Computed values

Compound, System, Method, Remark, Result
near-interface H interstitial in the m-HfO2(001)/a-SiO2 stack, "1.6 Å into the amorphous SiO2 from interface 1, bonded to 1 O at charge +1, bonded to 1 Si at charge -1", HSE06, "one site in one model; the H stays a proton, with its electrons on the stack's own atoms; this method missed its lab check", "isotropic Si-29 hyperfine coupling constant of the atom with the largest spin density, charge state 0 -1037.2 MHz"
a Si dangling bond (backed by two Si and one O) near the interface of SiO2 on Si(001) (model 3), 0.8 Å into the Si from interface 2, HSE06, one site in one model; this method missed its lab check, "isotropic Si-29 hyperfine coupling constant of the atom with the largest spin density, charge state 0 -477.7 MHz"
normal Si-Si bond near the interface between SiO2 and Si0.75Ge0.25(001) strained to the Si lattice constant, "1.6 Å into the Si0.75Ge0.25 from interface 1, at a site bonded to 1 O + 3 Si", HSE06, one site in one model; this method missed its lab check, "isotropic Si-29 hyperfine coupling constant of the atom with the largest spin density, charge state +1 -278.3 MHz"
"N vacancy near the interface, SiO2 on Si3N4", "3.6 Å into the amorphous Si3N4 from interface 2, at a site bonded to 3 Si", HSE06, one site in one model; this method missed its lab check, "isotropic Si-29 hyperfine coupling constant of the atom with the largest spin density, charge state -2 -120.5 MHz"
"near-interface Si dangling bond backed by three C, SiO2 on 4H-SiC(1-100)", 0.4 Å into the 4H-SiC from interface 2, HSE06, one site in one model; this method missed its lab check, "isotropic Si-29 hyperfine coupling constant of the atom with the largest spin density, charge state 0 -618.6 MHz"
interstitial H near the interface of Si4O5N2 on Si(001), "0.1 Å into the Si from interface 1, bonded to 1 N at charge +1, bonded to 1 Si at charge -1", HSE06, one site in one model; this method missed its lab check, "isotropic Si-29 hyperfine coupling constant of the atom with the largest spin density, charge state 0 -260.6 MHz"
an O vacancy near the interface of HfO2 on Si(001), "1.0 Å into the amorphous HfO2 from interface 2, the lower (001) face of Si against HfO2, at a site bonded to 1 Hf + 1 Si", HSE06, one site in one model; this method missed its lab check, "isotropic Si-29 hyperfine coupling constant of the atom with the largest spin density, charge state +1 -205.2 MHz"
O vacancy near an interface of the HfO2/SiO2/Si(001) stack, "2.2 Å into the amorphous SiO2 from interface 4, the lower (001) face of Si against SiO2, at a site bonded to 2 Si", HSE06, one site in one model; this method missed its lab check, "isotropic Si-29 hyperfine coupling constant of the atom with the largest spin density, charge state +1 -1200.8 MHz"